r²SCAN molecular dynamics predicts that one impact of a neutral 25 eV Ar atom on substrate-free single-layer h-BN (incident along the normal, on a line that passes 0.08 Å from N at the top and 1.38 Å from B at the top, slab at 0 K) (remark: one trajectory, not a mean) has a kinetic energy of the atoms that stay (at the run's end, after 376 fs) of 7.77 eV, a gain in potential energy (at the run's end, after 376 fs) of 7.02 eV and an energy carried off by the damping that stands for the surrounding solid (at the run's end, after 376 fs) of 7.81 eV.